W2SnS4Se2, neutral W vacancy (V_W) (next to 3 S and 3 Se) in a sheet, 27 atoms/cell by LAK (remark: doubtful) → electron affinity 5.08 eV
TaMoReS6, neutral S vacancy (V_S) (next to 1 Re and 2 Ta) in a sheet, 27 atoms/cell by HSE06 → electron affinity 4.50 eV
MgCuP (11-20) surface (P6_3mc, no. 186), 3.9 Å thick by LDA → electron affinity 4.31 eV
Cs2AgGaCl6 (110) surface (Fm-3m, no. 225), 14.3 Å thick by LDA → electron affinity 5.41 eV
Li2BaSrSb2 (P-3m1), (11-20) surface, 4.8 Å film by r2SCAN → electron affinity 2.13 eV
Cs3Rb2I5, (100) thin film, ~8 Å thick ({211} of the parent cubic lattice), outermost Cs replaced by Na by LDA → electron affinity 2.46 eV
PtS2 (Pbca, no. 61), freestanding sheet, layer number N = 1 by LDA → electron affinity 4.03 eV
BiSF (P3m1), sheet, 1 layer by r²SCAN+rVV10 (remark: doubtful) → electron affinity 5.00 eV
LiFePb2O6, (010) thin film, around 8 Å in thickness, indices relative to the ordered structure's axes, outermost Pb exchanged for Sn by HSE06 → electron affinity 5.38 eV
Mg2ZnN2 (I4/mmm), (110) surface, 6.6 Å film by r²SCAN+D3(BJ)-ATM → electron affinity 3.21 eV
Li2O (001) surface (P4_2/mnm, no. 136), 18.4 Å thick by r2SCAN → electron affinity 1.41 eV
Hg4ZnSe2Te3 (Imm2), (100) surface, 8.9 Å film by HSE06 → electron affinity 4.25 eV
CuBiSF2 (110) surface (Cmcm, no. 63), 14.7 Å thick by AM05 → electron affinity 3.32 eV
Hg3Zn2Te5 (11-20) surface (R3m, no. 160), 6.7 Å thick by PBEsol → electron affinity 3.97 eV
Cd2GeSe4 (101) surface (I-42m, no. 121), 21.0 Å thick by HISS → electron affinity 4.10 eV
Y2Ge3N4O3, (100) thin film, ca. 8 Å thick, in the ordered crystal's own setting by r2SCAN → electron affinity 3.65 eV
Ga4N2PAs (010) surface (Cm, no. 8), 8.8 Å thick by PBEsol → electron affinity 4.53 eV
NaHClBr (010) surface (Cm, no. 8), 6.6 Å thick by HSE06 → electron affinity 1.82 eV
Ba3MoO6 (010) surface (C2/m, no. 12), 9.1 Å thick by HISS (remark: doubtful: the cells may differ in a second way, such as a distortion that only some of them made, so their differences needn't come from the stated change) → electron affinity 2.56 eV
ZnO (100) surface (Pbca, no. 61), 8.2 Å thick by r2SCAN → electron affinity 4.03 eV; vs experiment: ZnO (wurtzite, P63mc): electron affinity 4.35 eV
SrPtO3 (11-20) surface (R-3, no. 148), 11.1 Å thick by HSE06 → electron affinity 3.26 eV
CeO2, (111) film, about 9 Å thick, with S for the outermost O by HSE06 → electron affinity 6.10 eV
Ba3Se2Po (11-20) surface (P-3m1, no. 164), 9.5 Å thick by PBEsol → electron affinity 2.31 eV
Mn2CoO6, neutral antisite Co on the Mn sublattice (Co_Mn) in a sheet, 27 atoms/cell by HSE06 (remark: not the ground state) → electron affinity 6.68 eV
Mg2Zn3Se2Te3 (11-20) surface (R3m, no. 160), 6.4 Å thick by r2SCAN → electron affinity 3.31 eV
Sb2Te3 (P-3m1, no. 164), freestanding sheet, layer number N = 1 by r²SCAN+D4 → electron affinity 4.16 eV
CrClBr2 (C2/m, no. 12), freestanding sheet, 2 layers thick by r²SCAN+rVV10 → electron affinity 4.89 eV
ZrSnO4 (001) surface (C2/c, no. 15), 3.8 Å thick by r²SCAN+rVV10 → electron affinity 3.70 eV
InP, (110) thin film, ~10 Å thick, outermost P replaced by Sb by PBEsol → electron affinity 4.01 eV
Li2PtBr6 (P-31m, no. 162), freestanding sheet, 3 layers thick by HSE12s → electron affinity 4.97 eV
Rb2LiIrH6 (P-3m1), (11-20) surface, 5.9 Å film by HSEsol+SOC → electron affinity 1.22 eV
Mg2Zn3SSe4 (010) surface (Imm2, no. 44), 8.1 Å thick by HISS → electron affinity 3.30 eV